First-principles data

amorphous InGaZnO4 of low density (5.53 g/cm³), In atom (bonded to 6 O; to 5 O without the defect; 2.50 Å from the defect) at interstitial H (charge -1; as a hydroxyl; nearest metals In at 2.5 Å, In at 2.7 Å, Zn at 2.7 Å, In at 2.7 Å and In at 2.9 Å) by HSE06 on r2SCAN geometries (remark: such values missed their lab check, which had only other elements; a learned potential made the glass; metals trap two of the electrons, and in HSE06 such forms are almost never as stable as charge +1; includes a lasting rearrangement of the glass) => ¹¹⁵In nuclear quadrupole coupling constant (C_Q) -172 MHz